Calculated properties

Calculations on Al incorporated on the Ge sublattice (Al(Ge)) in hexagonal Ge3N8Si3 (P-6, #174) (sublattice concentration 1/6) with DFT (PBEsol) yield a substitution energy of -1.07 eV.

With DFT (PBE), we obtain for Zn substituting for Cd in Cd2Sn2AsP3 (C2) (1 in 8) a substitution energy of -0.20 eV.

With BLYP, we obtain for Sn substituting for Si (next to 4 Al, 2 In and 3 Mg) in MgInAl2Si2 (Pmn21) (1 in 8) (remark: doubtful: it includes the strain energy of another functional's geometry) a substitution energy of 0.19 eV.

With DFT (PBEsol), we obtain for O substituting for N (site 2 of 3) in GaAl5N6 (P31m) (1 in 18) a substitution energy of -0.30 eV.

With r2SCAN meta-GGA, we obtain for Al substituting for Si (site 4 of 4) in ZrTiSi4 (Amm2) (1 in 20) a substitution energy of -0.06 eV.

With PET-OMAD-S (machine-learned potential), we obtain for In incorporated on the Zn sublattice (In(Zn)) in B2 LaZn (sublattice concentration 1/16) a substitution energy of -0.35 eV.

With PBE+D3, we obtain for Si substituting for Ge in α-cristobalite GeO2 (P41212) (1 in 8) (remark: doubtful: it includes the strain energy of another functional's geometry) a substitution energy of -3.27 eV.

With revPBE, we obtain for Se incorporated on the S sublattice (Se(S)) (5-fold site) in tetragonal Ba2CuHgS4 (P4/mmm, #123) (sublattice concentration 1/16) (remark: doubtful: it includes the strain energy of another functional's geometry) a substitution energy of -0.03 eV.

With DFT (PBE), we obtain for Fe incorporated on the Co sublattice (Fe(Co)) in trigonal CoNiSi6Ti (P3m1, #156) (sublattice concentration 1/4) a substitution energy of 0.40 eV.

Calculations on Ge incorporated on the P sublattice (Ge(P)) in rhombohedral Al2NP (R3m, #160) (sublattice concentration 1/7) with DFT (PBE) yield a substitution energy of 2.31 eV.

With PET-OMat-S (machine-learned potential), we obtain for Mo incorporated on the W sublattice (Mo(W)) (site 2 of 2) in orthorhombic NbS8TaW2 (Pmm2, #25) (sublattice concentration 1/4) (remark: doubtful: it includes the strain energy of another functional's geometry) a substitution energy of -0.11 eV.

With DFT (PBE), we obtain for a Ta substitutional (Ta(Ti)) in α-Ti (sublattice concentration 1/36) a substitution energy of 0.35 eV.